| Formula | System | Method | Remark | Initial-state In 3d binding-energy shift caused by the defect (one atom 2.7 Å from the defect's centre) [eV] | Initial-state O 1s binding-energy shift caused by the defect (one atom 2.7 Å from the defect's centre) [eV] | Initial-state Si 2p binding-energy shift caused by the defect (one atom 2.8 Å from the defect's centre) [eV] | Initial-state Zn 2p binding-energy shift caused by the defect (one atom 2.9 Å from the defect's centre) [eV] | Initial-state O 1s binding-energy shift caused by the defect (one atom 3.0 Å from the defect's centre) [eV] | Initial-state O 1s binding-energy shift caused by the defect (one atom 3.3 Å from the defect's centre) [eV] |
|---|---|---|---|---|---|---|---|---|---|
| amorphous SiO2 on amorphous InGaZnO4 (model 2) | interstitial H (charge +1; 0.6 Å into the amorphous InGaZnO4 from the interface; nearest its centre are H at 0.0 Å, O at 1.0 Å and O at 2.1 Å) in a stack | PBEsol on HSE06 geometries | atoms' shifts narrowly missed their lab check; one small model of the interface; atoms move off their sites | 0.17 | 0.17 | 0.39 | 0.21 | 0.36 | 0.22 |